tetragonal KAgCl2 [P4/mmm] was studied in WC, where its calculated smallest direct gap equals 2.672 eV.
Within r2SCAN, Pb2TiSnO6 [Amm2] (remark: doubtful: it includes the strain energy of another functional's geometry) is found to have an energy of formation of -2.13 eV/atom.
rhombohedral BeGeS3 [R3m] (biaxially strained by -2.4% in the (0001) plane) was studied in PBE+D3(BJ), where its lattice constant a equals 3.340 Å, its lattice constant c equals 27.71 Å, its density equals 3.308 g/cm³, its mean distance to the nearest neighbour equals 2.205 Å, its shortest distance from S to its first shell of neighbours equals 1.929 Å and its longest distance from S to its first shell of neighbours equals 2.391 Å.
Within PBEsol, tetragonal RhPtAl2 [P4/mmm] (-2.25% biaxial strain in (001), no Poisson relaxation) is found to have a density of states within about 0.2 eV of the Fermi level of 0.436 states/eV per atom, a mean Fermi velocity of 5.402 10⁵ m/s, an energy relative to the unstrained cell of 21.71 meV/atom and a mean in-plane stress, positive in tension of -11.75 GPa.